crystal, symmetry, case, method, lowest optical-branch frequency at the BZ center (negative for an imaginary mode) [cm⁻¹]
HfSeH2, R3m, under biaxial strain of -0.75% in the (0001) plane, DFT-PBEsol, 171.8
Fe2SnGe, P4/mmm, -, vdW-DF3-opt1, 71.60
V2Pt, Fmmm, -, DFT-PBEsol, 128.1
FrPtF6, R-3m, -, DFT-r2SCAN, 45.59
CsKPdGe2, P-6m2, -1% biaxial strain in the (10-10) plane, DFT-HSE06, 19.11
HfPdZn4, P4/mmm, -, DFT-PBEsol, 77.77
NbP2 (niobium diphosphide), C2/m, -, DFT-PBEsol, 164.9
Si2Ge3C, Imm2, -, DFT-PBEsol, 88.72